Task: estimate the r²SCAN result for Ir4Ru3 [I4/mmm] (cell parameters taken from Ni3Ir4).
Answer: calculated band gap 0.0 eV

Task: estimate the HSE result for Al3Co2Ta [P4/mmm].
Answer: calculated band gap 0.0 eV